DFT results

crystal  space group  system  method  remark  result
cubic RuAl  Pm-3m, no. 221  random distribution of interstitial oxygen, N_defects/N_sites = 2.8/100  PBEsol  -  root-mean-square displacement of atoms from their ideal lattice positions 0.09 Å; largest principal strain against the perfect crystal at equal volume (in any cell, uncertain by up to 2 points) 0.5 %; mean number of aluminum neighbours around an interstitial 2; mean number of ruthenium neighbours around an interstitial 4
tetragonal MoSi2  I4/mmm, no. 139  random substitution of silicon by germanium, 12.2 defects per 100 lattice sites, i.e. 18% of the Si sublattice  PBEsol  -  root-mean-square displacement of atoms from their ideal lattice positions 0.03 Å; largest principal strain against the perfect crystal at equal volume (in any cell, uncertain by up to 2 points) 0.2 %
RhAl  Pm-3m  randomly placed Ru atoms on Rh sites, 2.8 per 100 lattice sites, or 6% of the Rh sites  PBEsol  -  root-mean-square displacement of atoms from their ideal lattice positions 0.01 Å; largest principal strain against the perfect crystal at equal volume (in any cell, uncertain by up to 2 points) 0.1 %
CoSi2  Fm-3m  randomly placed interstitial C atoms, 2.9 per 100 lattice sites, begun on the site that a DFT search chose  PBEsol  the interstitials may not be on their most stable site  root-mean-square displacement of atoms from their ideal lattice positions 0.14 Å; largest principal strain against the perfect crystal at equal volume (in any cell, uncertain by up to 2 points) 1.9 %; mean number of silicon neighbours around an interstitial 2; mean number of cobalt neighbours around an interstitial 2
rhombohedral Al5Mo  R-3c, no. 167  random vacancies on the Mo sublattice, 6.2 defects per 100 lattice sites, i.e. 38% of the Mo sublattice  PBEsol  -  root-mean-square displacement of atoms from their ideal lattice positions 0.07 Å; largest principal strain against the perfect crystal at equal volume (in any cell, uncertain by up to 2 points) 0.8 %
Mo  Im-3m  randomly placed interstitial N atoms, 6.0 per 100 lattice sites  PBEsol  -  root-mean-square displacement of atoms from their ideal lattice positions 0.16 Å; largest principal strain against the perfect crystal at equal volume (in any cell, uncertain by up to 2 points) 0.7 %; mean number of molybdenum neighbours around an interstitial 6
Al3Zr  I4/mmm  randomly placed Al atoms on Zr sites, D023 structure, 5.8 per 100 lattice sites, or 23% of the Zr sites  PBEsol  -  root-mean-square displacement of atoms from their ideal lattice positions 0.07 Å; largest principal strain against the perfect crystal at equal volume (in any cell, uncertain by up to 2 points) 1.5 %
cubic Ir  Fm-3m, no. 225  random substitution of iridium by phosphorus, N_defects/N_sites = 2.9/100  PBEsol  -  root-mean-square displacement of atoms from their ideal lattice positions 0.08 Å; largest principal strain against the perfect crystal at equal volume (in any cell, uncertain by up to 2 points) 0.2 %